Relaxed structures from a DFT study of interstitial O near the interface of Hf0.5Zr0.5O2/SiO2 on Si(001)

They can include metastable forms and reference structures, such as a clean host or a free molecule. Learned potentials proposed many of the starting structures, and made any amorphous part.

A periodic cell (H4Hf17O131Si122Zr16), relaxed in r2SCAN:
290
Lattice="10.8885 0 0 0 10.8885 0 1.0861 -0.355 38.0228" pbc="T T T"
O 2.867 2.734 0.139
O 8.331 8.115 0.199
Si 4.043 3.862 0.288
Si 9.472 9.274 0.269
Si 1.604 1.737 0.413
Si 2.018 7.055 0.384
Si 4.118 9.393 0.424
Si 7.215 6.972 0.497
Si 7.521 1.802 0.571
Si 9.194 3.58 0.605
Si 0.253 8.151 1.547
Si 2.837 0.056 1.615
Si 8.493 0.022 1.719
Si 5.684 2.785 1.654
Si 3.039 5.465 1.726
Si 5.646 8.195 1.746
Si 8.321 5.386 1.8
Si 0.114 2.764 1.853
Si 4.282 1.38 2.979
Si 9.797 6.795 3.002
Si 1.542 9.533 3.003
Si 1.572 4.157 3.075
Si 4.356 6.804 3.134
Si 7.045 9.572 3.052
Si 9.796 1.295 3.197
Si 6.939 4.104 3.162
Si 5.639 0.026 4.388
Si 2.939 2.737 4.383
Si 8.36 2.704 4.445
Si 0.225 5.488 4.446
Si 2.923 8.188 4.391
Si 8.415 8.165 4.375
Si 5.656 5.465 4.54
Si 0.267 10.835 4.499
Si 1.617 1.369 5.796
Si 6.991 1.36 5.788
Si 4.262 4.078 5.81
Si 9.744 4.088 5.782
Si 1.579 6.843 5.789
Si 7.069 6.834 5.812
Si 4.295 9.54 5.77
Si 9.745 9.495 5.803
Si 8.371 -0.008 7.123
Si 0.223 2.723 7.141
Si 5.646 2.725 7.148
Si 2.918 5.467 7.144
Si 5.67 8.187 7.146
Si 2.96 0.013 7.168
Si 8.402 5.445 7.172
Si 0.215 8.154 7.172
Si 4.323 1.373 8.535
Si 9.726 1.355 8.488
Si 1.57 4.108 8.504
Si 7.01 4.076 8.509
Si 4.303 6.803 8.503
Si 9.755 6.8 8.548
Si 1.579 9.523 8.51
Si 7.036 9.542 8.515
Si 11.065 -0.027 9.844
Si 5.702 0.019 9.883
Si 8.358 2.699 9.868
Si 2.962 2.775 9.851
Si 5.656 5.436 9.872
Si 11.104 5.431 9.902
Si 2.957 8.172 9.869
Si 8.377 8.169 9.887
Si 1.567 1.373 11.094
Si 9.694 4.07 11.221
Si 1.592 6.809 11.233
Si 7.001 6.804 11.232
Si 4.359 9.529 11.21
Si 7.035 1.353 11.305
Si 4.327 4.092 11.287
Si 9.713 9.528 11.281
Si 2.972 0.076 12.421
Si 11.071 2.641 12.469
Si 8.341 5.448 12.595
Si 2.973 5.499 12.618
Si 5.69 8.171 12.634
Si 11.112 8.16 12.594
Si 8.337 -0.047 12.714
Si 5.685 2.72 12.682
Si 1.545 4.031 13.744
Si 1.674 9.589 13.761
Si 4.286 1.299 13.955
Si 9.789 1.304 13.965
Si 9.732 6.802 13.95
Si 4.273 6.901 14.048
Si 7.017 4.114 14.062
Si 7.002 9.47 14.163
Si 2.634 2.5 15.102
Si 10.945 5.176 15.094
Si 0.57 0.156 15.194
Si 8.733 2.958 15.22
Si 3.29 8.738 15.218
Si 5.095 10.379 15.258
Si 5.849 5.762 15.351
Si 8.236 7.843 15.47
O 1.569 1.375 15.62
O 9.858 4.07 15.703
O 7.061 6.76 15.815
H 0.853 5.814 16.165
O 3.056 3.264 16.473
O 8.165 2.198 16.554
O 11.257 10.232 16.609
H 5.371 -0.085 16.661
O 5.067 5.421 16.744
O 2.497 8.562 16.674
O 8.93 8.152 16.935
Si 1.343 9.317 17.552
O 6.442 3.584 17.901
O 9.995 5.945 17.934
Si 7.824 2.751 18.037
Si 2.539 3.361 18.005
O 1.023 3.988 18.062
Si 5.263 4.661 18.152
Si 9.787 7.537 18.18
O 11.244 8.243 18.254
O 9.178 3.526 18.524
Si 10.466 4.543 18.622
O 2.533 1.906 18.684
O 3.787 4.19 18.674
O 2.129 10.19 18.673
O 7.388 1.546 19
O 5.887 5.597 19.32
Si 2.058 0.653 19.573
O 8.99 7.769 19.601
O 11.377 0.875 19.92
O 6.416 10.095 19.928
Si 7.385 0.494 20.21
O 10.734 4.868 20.175
O 8.943 -0.005 20.287
Si 6.341 5.273 20.842
O 2.903 0.574 20.942
Si 10.19 0.737 20.965
O 7.81 4.694 21.143
Si 9.204 8.102 21.179
O 9.613 2.314 21.298
Hf 5.92 8.855 21.356
O 5.277 4.206 21.489
O 6.3 6.755 21.525
O 10.441 9.027 21.461
O 7.055 1.134 21.646
O 3.241 5.786 21.731
Zr 9.75 4.616 21.812
O 4.08 8.28 21.962
O 7.848 8.679 21.985
O 9.36 6.726 22.094
O 2.85 3.166 22.242
O 1.499 7.696 22.243
O 10.54 2.789 22.349
Si 3.886 4.396 22.26
Si 2.971 7.202 22.45
O 10.657 0.319 22.457
O 5.305 10.347 22.625
Hf 3.16 1.065 22.846
O 11.372 4.991 23.201
Zr 11.518 9.266 23.175
Zr 7.598 6.704 23.343
O 2.497 10.009 23.335
Hf 6.582 0.877 23.564
O 4.918 2.001 23.619
O 1.585 1.79 23.816
O 6.477 5.077 23.848
O 3.842 4.628 23.916
O 8.421 2.004 23.984
O 8.879 4.941 23.951
O 3.328 7.226 24.118
O 5.869 7.668 24.076
Hf 10.429 1.547 24.152
Hf 1.824 3.855 24.206
Zr 4.402 9.233 24.178
Zr 10.454 6.068 24.8
O 8.725 7.509 24.833
O 11.483 7.869 24.752
O 6.266 10.179 24.903
O 10.692 10.576 24.852
Zr 7.533 3.662 25.032
Hf 5.044 5.974 25.026
O 3.729 0.353 25.094
O 11.004 3.176 25.322
O 6.605 1.711 25.571
O 1.411 5.504 25.564
Zr 4.558 2.259 25.776
O 2.711 3.045 25.953
O 5.611 4.067 25.957
Hf 2.161 7.34 26.089
O 3.72 8.799 26.105
O 6.717 6.313 26.362
O 3.798 6.078 26.582
O 8.62 9.777 26.588
O 9.783 6.036 26.686
Zr 6.813 -0.225 26.798
Hf 8.308 7.617 26.842
O 1.46 0.818 26.93
O 8.017 3.773 26.942
Hf 10.528 10.429 26.882
O 9.928 1.49 27.027
O 1.288 9.144 26.965
Zr 3.026 10.508 26.978
Hf 0.957 2.766 27.218
O 4.732 0.904 27.392
O 6.515 8.817 27.622
Zr 6.516 4.949 27.93
O 1.917 6.901 28.138
O 9.973 7.975 28.111
O 7.303 1.152 28.231
O 10.4 3.944 28.263
Hf 8.894 2.515 28.429
O 2.266 3.786 28.401
O 4.924 3.667 28.468
Zr 3.379 5.499 28.57
O 8.028 6.206 28.616
Hf 9.959 5.887 28.827
O 5.234 6.416 28.933
O 2.782 9.744 28.969
O 10.615 10.374 28.961
Zr 0.838 8.536 29.081
Zr 5.628 1.902 29.26
O 0.917 1.899 29.425
O 7.319 3.484 29.452
Hf 5.794 8.346 29.464
O 5.436 10.491 29.718
O 3.747 1.522 29.953
O 11.071 6.949 30.211
O 9.261 1.899 30.333
Hf 2.365 2.973 30.288
O 2.931 5.1 30.464
O 7.401 8.218 30.459
Hf 3.641 10.385 30.601
Zr 10.897 0.523 30.684
O 9.554 4.697 30.81
O 4.433 8.489 30.973
O 0.905 9.383 30.998
O 5.844 2.551 31.316
Zr 7.929 3.275 31.474
O 1.991 0.888 31.681
O 1.05 3.7 31.726
Si 10.581 4.526 32.036
Si 7.72 8.435 32.027
O 7.087 4.983 32.15
O 3.495 3.37 32.172
Hf 11.169 7.882 32.241
O 2.404 7.232 32.342
O 9.18 7.878 32.305
O 9.886 0.152 32.398
O 7.472 9.988 32.38
Si 4.845 2.619 32.604
Zr 2.521 5.193 32.564
O 7.792 1.736 32.716
O 11.229 5.831 32.719
O 3.23 9.858 32.777
O 6.512 7.631 32.857
Si 8.401 0.279 33.017
O 4.3 1.126 32.979
O 4.745 5.973 33.046
Hf 4.069 7.974 33.039
Si 2.778 0.498 33.074
O 9.767 3.613 33.144
Si 6.393 5.976 33.185
O 5.451 3.344 33.935
O 11.21 8.741 34.027
O 1.949 0.8 34.392
O 2.445 5.231 34.525
O 8.239 0.086 34.635
O 7.205 5.859 34.594
Si 9.992 3.456 34.804
O 3.424 7.649 34.903
O 11.517 2.899 35.144
O 8.797 2.526 35.335
O 9.272 7.485 35.335
O 3.493 2.57 35.412
O 9.653 4.93 35.364
Si 1.967 1.975 35.521
Si 5.119 2.829 35.464
Si 2.456 6.492 35.541
Si 10.765 8.163 35.458
O 6.202 1.602 35.62
Si 8.502 6.077 35.561
Si 7.812 1.267 35.651
O 11.837 7.011 35.834
O 5.444 3.837 36.707
O 10.813 9.25 36.696
O 1.877 1.285 36.986
O 2.888 5.912 36.998
O 8.168 0.803 37.147
O 7.881 6.004 37.061
H 5.854 9.608 37.236
H 10.764 3.645 37.297
O 4.121 7.903 37.971

A periodic cell (H4Hf17O131Si122Zr16, charge +1, net moment 1 μB), relaxed in r2SCAN:
290
Lattice="10.8885 0 0 0 10.8885 0 1.0861 -0.355 38.0228" pbc="T T T"
O 2.864 2.74 0.164
O 8.332 8.119 0.224
Si 4.042 3.865 0.276
Si 9.473 9.275 0.256
Si 1.601 1.738 0.403
Si 2.021 7.053 0.367
Si 4.123 9.396 0.413
Si 7.216 6.969 0.488
Si 7.524 1.804 0.555
Si 9.199 3.584 0.594
Si 0.257 8.151 1.547
Si 2.841 0.058 1.614
Si 8.493 0.026 1.718
Si 5.687 2.786 1.654
Si 3.039 5.467 1.728
Si 5.648 8.197 1.745
Si 8.325 5.383 1.8
Si 0.111 2.766 1.855
Si 4.285 1.382 2.972
Si 9.8 6.795 2.994
Si 1.544 9.535 2.996
Si 7.048 9.573 3.044
Si 1.573 4.157 3.067
Si 4.355 6.807 3.127
Si 9.794 1.297 3.194
Si 6.94 4.105 3.159
Si 5.641 0.028 4.389
Si 2.941 2.737 4.385
Si 0.224 5.487 4.447
Si 2.924 8.191 4.395
Si 8.417 8.165 4.377
Si 8.36 2.707 4.451
Si 5.655 5.466 4.541
Si 0.268 10.835 4.499
Si 1.617 1.369 5.793
Si 6.992 1.359 5.787
Si 4.264 4.079 5.808
Si 9.745 4.09 5.782
Si 1.581 6.841 5.785
Si 7.069 6.834 5.808
Si 4.298 9.543 5.766
Si 9.748 9.495 5.8
Si 8.372 -0.009 7.128
Si 0.224 2.723 7.147
Si 2.92 5.466 7.149
Si 2.961 0.013 7.173
Si 5.647 2.725 7.153
Si 8.402 5.445 7.177
Si 0.216 8.153 7.176
Si 5.672 8.187 7.151
Si 4.323 1.373 8.535
Si 9.726 1.354 8.488
Si 1.572 4.108 8.505
Si 7.012 4.076 8.51
Si 4.305 6.803 8.502
Si 9.755 6.8 8.548
Si 1.58 9.523 8.509
Si 7.037 9.54 8.516
Si 5.702 0.019 9.89
Si 11.065 -0.029 9.851
Si 8.358 2.698 9.877
Si 2.962 2.774 9.86
Si 5.657 5.436 9.881
Si 11.105 5.431 9.908
Si 2.958 8.172 9.876
Si 8.377 8.168 9.896
Si 1.569 1.37 11.097
Si 9.695 4.07 11.224
Si 1.593 6.809 11.234
Si 7.002 6.803 11.236
Si 4.361 9.526 11.212
Si 7.035 1.351 11.31
Si 4.328 4.091 11.291
Si 9.713 9.527 11.284
Si 2.973 0.074 12.434
Si 11.072 2.639 12.48
Si 8.341 5.444 12.609
Si 2.973 5.499 12.626
Si 5.692 8.17 12.646
Si 11.111 8.156 12.602
Si 8.336 -0.051 12.723
Si 5.686 2.72 12.694
Si 1.544 4.034 13.747
Si 1.675 9.583 13.763
Si 4.287 1.298 13.963
Si 9.789 1.3 13.967
Si 9.734 6.8 13.956
Si 7.016 4.111 14.071
Si 4.271 6.902 14.05
Si 7.002 9.469 14.171
Si 2.632 2.504 15.114
Si 10.949 5.176 15.109
Si 0.57 0.15 15.207
Si 8.733 2.95 15.238
Si 3.289 8.737 15.233
Si 5.098 10.382 15.272
Si 5.844 5.762 15.367
Si 8.241 7.841 15.485
O 1.565 1.375 15.61
O 9.86 4.065 15.695
O 7.061 6.759 15.808
H 0.861 5.813 16.175
O 3.05 3.269 16.476
O 8.169 2.186 16.561
O 11.261 10.223 16.611
H 5.381 -0.082 16.672
O 5.053 5.431 16.75
O 2.494 8.555 16.677
O 8.934 8.151 16.939
Si 1.345 9.312 17.569
O 6.447 3.597 17.864
O 9.995 5.941 17.924
Si 7.818 2.754 18.046
Si 2.536 3.36 18.017
O 1.021 3.988 18.061
Si 5.264 4.662 18.158
Si 9.787 7.529 18.193
O 11.245 8.235 18.256
O 9.178 3.526 18.516
Si 10.465 4.544 18.632
O 2.531 1.899 18.676
O 3.789 4.185 18.675
O 2.137 10.188 18.672
O 7.36 1.563 19.01
O 5.894 5.593 19.319
Si 2.061 0.651 19.581
O 8.986 7.764 19.602
O 11.38 0.868 19.917
O 6.412 10.097 19.924
Si 7.38 0.495 20.212
O 10.732 4.878 20.177
O 8.942 0.006 20.263
Si 6.344 5.275 20.847
O 2.911 0.575 20.941
Si 10.187 0.735 20.959
O 7.812 4.69 21.135
Si 9.203 8.105 21.183
O 9.619 2.316 21.286
Hf 5.918 8.86 21.361
O 10.442 9.031 21.446
O 5.276 4.209 21.486
O 6.306 6.759 21.521
O 7.062 1.128 21.652
O 3.239 5.787 21.726
Zr 9.747 4.617 21.821
O 4.078 8.28 21.953
O 7.849 8.687 21.984
O 9.358 6.729 22.095
O 2.852 3.165 22.239
O 1.497 7.699 22.236
O 10.543 2.788 22.34
Si 3.885 4.398 22.258
Si 2.969 7.203 22.445
O 10.647 0.317 22.453
O 5.3 10.352 22.626
Hf 3.162 1.067 22.852
O 11.37 4.992 23.199
Zr 11.516 9.266 23.171
Zr 7.598 6.712 23.348
O 2.494 10.01 23.331
Hf 6.581 0.878 23.569
O 4.918 2.005 23.622
O 1.583 1.792 23.812
O 6.476 5.082 23.843
O 3.84 4.631 23.913
O 8.878 4.944 23.947
O 8.419 2.01 23.981
Hf 10.426 1.549 24.147
O 3.326 7.228 24.113
O 5.867 7.673 24.071
Hf 1.823 3.857 24.204
Zr 4.398 9.235 24.177
O 11.482 7.869 24.747
Zr 10.454 6.069 24.801
O 8.727 7.512 24.833
O 10.691 10.579 24.848
O 6.262 10.179 24.905
Zr 7.531 3.664 25.029
Hf 5.042 5.976 25.021
O 3.724 0.356 25.09
O 11.002 3.178 25.317
O 6.605 1.711 25.573
O 1.411 5.504 25.562
Zr 4.558 2.263 25.779
O 2.709 3.047 25.95
O 5.61 4.07 25.951
Hf 2.159 7.342 26.086
O 3.718 8.8 26.103
O 6.717 6.313 26.357
O 3.797 6.08 26.579
O 8.619 9.777 26.587
O 9.782 6.034 26.686
Zr 6.811 -0.228 26.799
Hf 8.307 7.619 26.841
O 1.457 0.82 26.93
O 8.014 3.772 26.941
Hf 10.526 10.432 26.877
O 9.927 1.493 27.024
O 1.284 9.144 26.961
Zr 3.023 10.509 26.974
Hf 0.953 2.768 27.211
O 4.729 0.902 27.391
O 6.518 8.811 27.622
Zr 6.513 4.95 27.925
O 1.911 6.899 28.135
O 9.97 7.972 28.112
O 7.301 1.149 28.231
O 10.398 3.943 28.264
Hf 8.891 2.515 28.425
O 2.263 3.784 28.4
O 4.921 3.661 28.458
Zr 3.374 5.498 28.563
O 8.025 6.204 28.615
Hf 9.956 5.887 28.823
O 5.23 6.412 28.931
O 2.778 9.74 28.964
O 10.611 10.373 28.958
Zr 0.835 8.536 29.075
Zr 5.625 1.9 29.254
O 0.914 1.897 29.428
O 7.313 3.483 29.45
Hf 5.795 8.341 29.461
O 5.431 10.482 29.712
O 3.746 1.518 29.956
O 11.067 6.95 30.213
O 9.255 1.897 30.333
Hf 2.363 2.969 30.285
O 2.93 5.1 30.463
O 7.401 8.215 30.46
Hf 3.637 10.38 30.594
Zr 10.893 0.521 30.679
O 9.55 4.694 30.812
O 4.432 8.484 30.974
O 0.906 9.383 30.995
O 5.844 2.545 31.316
Zr 7.926 3.271 31.467
O 1.991 0.886 31.684
O 1.05 3.701 31.725
Si 10.58 4.525 32.034
Si 7.718 8.436 32.026
O 3.494 3.369 32.172
O 7.089 4.979 32.154
Hf 11.165 7.879 32.227
O 2.402 7.232 32.342
O 9.177 7.882 32.315
O 9.885 0.15 32.399
O 7.466 9.989 32.38
Si 4.844 2.617 32.6
Zr 2.519 5.193 32.552
O 7.792 1.74 32.727
O 11.226 5.83 32.72
O 3.233 9.857 32.779
O 6.511 7.631 32.859
Si 8.399 0.279 33.012
O 4.299 1.13 32.994
O 4.744 5.97 33.047
Hf 4.07 7.973 33.029
Si 2.78 0.497 33.072
O 9.771 3.61 33.148
Si 6.391 5.976 33.181
O 5.45 3.345 33.934
O 11.218 8.734 34.025
O 1.951 0.798 34.394
O 2.439 5.226 34.523
O 8.241 0.083 34.635
O 7.204 5.858 34.596
Si 9.993 3.454 34.8
O 3.427 7.648 34.905
O 11.516 2.898 35.157
O 8.803 2.526 35.349
O 9.276 7.483 35.348
O 3.494 2.57 35.43
O 9.654 4.926 35.372
Si 10.772 8.157 35.449
Si 1.966 1.975 35.514
Si 5.119 2.828 35.454
Si 2.458 6.489 35.528
Si 7.813 1.267 35.641
O 6.203 1.605 35.628
Si 8.504 6.074 35.551
O 11.842 7.013 35.853
O 5.443 3.836 36.706
O 10.811 9.249 36.693
O 1.874 1.286 36.988
O 2.894 5.907 36.992
O 8.162 0.798 37.145
O 7.884 6.003 37.06
H 5.859 9.611 37.227
H 10.783 3.663 37.298
O 4.124 7.905 37.979

A periodic cell (H4Hf17O131Si122Zr16, charge -1, net moment 1 μB), relaxed in r2SCAN:
290
Lattice="10.8885 0 0 0 10.8885 0 1.0861 -0.355 38.0228" pbc="T T T"
O 2.861 2.736 0.157
O 8.323 8.122 0.21
Si 4.038 3.865 0.289
Si 9.467 9.278 0.26
Si 1.596 1.739 0.415
Si 2.011 7.054 0.373
Si 4.113 9.395 0.418
Si 7.208 6.976 0.496
Si 7.516 1.804 0.564
Si 9.189 3.583 0.602
Si 0.247 8.152 1.537
Si 2.831 0.057 1.61
Si 8.488 0.026 1.712
Si 5.68 2.786 1.65
Si 3.031 5.468 1.722
Si 5.639 8.198 1.744
Si 8.314 5.388 1.795
Si 0.106 2.767 1.854
Si 4.277 1.38 2.971
Si 9.791 6.797 2.993
Si 1.535 9.533 2.994
Si 7.04 9.576 3.045
Si 1.565 4.159 3.07
Si 4.347 6.807 3.128
Si 9.787 1.297 3.193
Si 6.932 4.106 3.156
Si 5.631 0.026 4.38
Si 2.932 2.736 4.373
Si 8.35 2.706 4.438
Si 0.215 5.489 4.438
Si 2.914 8.19 4.384
Si 8.408 8.165 4.366
Si 5.648 5.466 4.532
Si 0.26 10.835 4.49
Si 1.61 1.368 5.786
Si 6.983 1.361 5.779
Si 4.254 4.077 5.8
Si 9.734 4.089 5.772
Si 1.569 6.843 5.779
Si 7.061 6.833 5.802
Si 4.287 9.541 5.761
Si 9.739 9.494 5.794
Si 8.361 -0.008 7.109
Si 0.213 2.722 7.127
Si 5.638 2.725 7.138
Si 2.907 5.464 7.129
Si 5.662 8.185 7.133
Si 2.952 0.012 7.159
Si 8.393 5.443 7.163
Si 0.207 8.153 7.164
Si 4.315 1.372 8.523
Si 9.717 1.352 8.472
Si 1.557 4.108 8.488
Si 7.001 4.074 8.501
Si 4.292 6.798 8.484
Si 9.744 6.799 8.537
Si 1.572 9.52 8.502
Si 7.027 9.541 8.5
Si 11.052 -0.031 9.83
Si 2.947 2.774 9.831
Si 5.692 0.014 9.868
Si 8.351 2.693 9.854
Si 5.641 5.437 9.858
Si 11.094 5.431 9.888
Si 2.952 8.162 9.856
Si 8.364 8.169 9.873
Si 1.558 1.37 11.073
Si 9.682 4.071 11.204
Si 1.583 6.806 11.222
Si 6.979 6.812 11.215
Si 4.357 9.516 11.197
Si 7.032 1.341 11.288
Si 4.304 4.094 11.266
Si 9.703 9.521 11.267
Si 2.955 0.055 12.39
Si 11.067 2.644 12.445
Si 5.665 2.712 12.637
Si 2.96 5.5 12.615
Si 8.318 5.453 12.564
Si 5.687 8.175 12.645
Si 11.104 8.157 12.581
Si 8.328 -0.064 12.706
Si 1.538 4.02 13.737
Si 1.659 9.591 13.755
Si 4.285 1.269 13.898
Si 9.788 1.301 13.927
Si 9.718 6.794 13.918
Si 6.975 4.119 14.006
Si 4.248 6.914 14.05
Si 7.02 9.454 14.193
Si 2.657 2.472 15.052
Si 8.665 2.932 15.139
Si 10.903 5.153 15.06
Si 0.556 0.164 15.188
Si 3.27 8.761 15.235
Si 5.096 10.382 15.244
Si 5.83 5.761 15.327
Si 8.273 7.8 15.512
O 1.581 1.366 15.604
O 9.786 4.054 15.616
O 7.068 6.731 15.757
H 0.751 5.833 16.144
O 8.004 2.115 16.394
O 3.188 3.237 16.378
H 5.347 -0.041 16.638
O 11.202 10.226 16.583
O 5.075 5.459 16.733
O 2.485 8.634 16.694
O 8.951 7.993 16.992
Si 1.285 9.339 17.57
O 6.35 3.509 17.817
O 1.044 3.927 17.762
Si 7.741 2.681 17.901
Si 2.579 3.36 17.884
Si 5.258 4.659 18.127
O 10.051 5.842 18.077
O 9.115 3.466 18.21
O 11.239 8.215 18.248
Si 9.819 7.433 18.286
Si 10.488 4.318 18.488
O 2.639 1.905 18.558
O 3.752 4.247 18.608
O 1.989 10.257 18.698
O 7.406 1.516 18.939
O 5.946 5.553 19.285
Si 2.057 0.766 19.536
O 8.975 7.784 19.659
O 11.437 1.227 19.895
O 10.793 3.962 20.008
O 6.66 10.151 20.019
Si 7.503 0.643 20.29
O 9.095 0.402 20.519
O 11.002 6.082 20.617
Si 6.458 5.266 20.806
O 2.945 0.63 20.874
O 7.946 4.722 21.041
Si 10.396 1.145 21.108
Si 9.243 8.075 21.248
Hf 6.031 8.867 21.349
O 5.368 4.233 21.483
O 6.39 6.75 21.495
O 10.428 9.056 21.522
Zr 9.971 4.725 21.648
O 7.002 1.336 21.653
O 3.323 5.823 21.718
O 10.101 2.502 22
O 4.173 8.307 21.974
O 7.894 8.679 22.062
O 2.92 3.204 22.172
Si 3.96 4.423 22.23
O 9.379 6.756 22.247
O 1.589 7.766 22.221
O 11.065 0.357 22.373
Si 3.047 7.237 22.432
O 5.421 10.347 22.613
Hf 3.168 1.115 22.784
Zr 0.699 9.307 23.138
O 11.373 4.887 23.217
O 2.597 10.054 23.323
Zr 7.611 6.69 23.381
Hf 6.596 0.925 23.564
O 4.908 2.005 23.628
O 1.643 1.897 23.779
Hf 10.455 1.657 23.95
O 3.883 4.64 23.897
O 6.481 5.066 23.861
O 8.415 2.01 24.046
O 8.888 4.944 24.027
O 3.358 7.241 24.11
O 5.891 7.667 24.098
Hf 1.892 3.899 24.228
Zr 4.451 9.262 24.164
O 11.496 7.904 24.729
O 10.643 -0.172 24.785
Zr 10.449 6.09 24.783
O 8.727 7.529 24.871
O 6.277 10.204 24.918
Zr 7.561 3.682 25.047
Hf 5.057 5.986 25.036
O 3.744 0.379 25.14
O 11.018 3.144 25.311
O 1.411 5.532 25.547
O 6.591 1.724 25.598
Zr 4.564 2.27 25.791
O 2.726 3.083 25.982
O 5.618 4.089 25.986
Hf 2.163 7.375 26.063
O 3.727 8.813 26.094
O 6.716 6.336 26.381
O 3.789 6.09 26.578
O 8.651 9.802 26.602
O 9.808 6.059 26.686
Zr 6.85 -0.193 26.794
Hf 10.556 10.507 26.809
O 1.482 0.846 26.934
Hf 8.316 7.636 26.853
O 1.279 9.176 26.94
O 8.012 3.791 26.979
Zr 3.048 10.525 26.971
O 9.953 1.528 27.121
Hf 0.937 2.783 27.196
O 4.733 0.931 27.427
O 6.526 8.853 27.634
Zr 6.504 4.964 27.936
O 1.902 6.926 28.118
O 9.959 7.969 28.146
O 7.303 1.174 28.256
O 10.404 3.969 28.282
O 2.24 3.814 28.41
Hf 8.889 2.556 28.456
O 4.906 3.687 28.495
Zr 3.358 5.523 28.556
O 8.028 6.206 28.626
Hf 9.961 5.908 28.828
O 5.214 6.446 28.933
O 10.622 10.388 28.933
O 2.787 9.74 28.966
Zr 11.712 8.563 29.056
Zr 5.618 1.915 29.265
O 0.915 1.911 29.453
O 7.293 3.501 29.485
Hf 5.782 8.369 29.458
O 5.421 10.504 29.742
O 3.736 1.533 29.975
O 11.082 6.966 30.222
Hf 2.363 2.993 30.282
O 9.253 1.918 30.363
O 2.928 5.13 30.468
O 7.385 8.227 30.464
Hf 3.618 10.394 30.601
Zr 10.886 0.529 30.662
O 9.54 4.709 30.829
O 4.427 8.501 30.989
O 0.907 9.401 30.988
O 5.839 2.548 31.34
Zr 7.918 3.281 31.483
O 1.98 0.892 31.698
O 1.048 3.722 31.729
Si 10.575 4.54 32.043
Si 7.711 8.449 32.026
O 3.489 3.389 32.177
O 7.084 4.994 32.166
Hf 11.163 7.895 32.216
O 9.172 7.897 32.306
O 9.883 0.149 32.396
O 2.395 7.251 32.351
O 7.461 10.001 32.386
Zr 2.511 5.212 32.547
Si 4.832 2.63 32.614
O 7.794 1.749 32.746
O 11.219 5.847 32.729
O 3.228 9.87 32.797
O 6.51 7.646 32.87
Si 8.403 0.286 33.016
O 4.283 1.149 33.019
Hf 4.065 7.989 33.033
Si 2.767 0.508 33.084
O 4.74 5.988 33.053
O 9.774 3.621 33.161
Si 6.385 5.992 33.189
O 5.44 3.36 33.947
O 11.209 8.744 34.023
O 1.937 0.806 34.406
O 2.439 5.237 34.521
O 8.244 0.088 34.64
O 7.195 5.871 34.605
Si 9.99 3.465 34.812
O 3.422 7.659 34.911
O 11.514 2.91 35.168
O 9.269 7.491 35.345
O 8.801 2.533 35.355
O 3.488 2.576 35.438
O 9.645 4.935 35.382
Si 10.766 8.166 35.447
Si 1.961 1.982 35.528
Si 5.114 2.835 35.465
Si 2.454 6.497 35.53
Si 7.811 1.272 35.645
O 6.201 1.611 35.626
Si 8.496 6.085 35.561
O 11.835 7.018 35.845
O 5.44 3.84 36.715
O 10.807 9.254 36.693
O 1.867 1.289 36.996
O 2.884 5.911 36.993
O 8.159 0.801 37.146
O 7.872 6.013 37.064
H 5.851 9.61 37.232
H 10.768 3.654 37.301
O 4.117 7.904 37.973
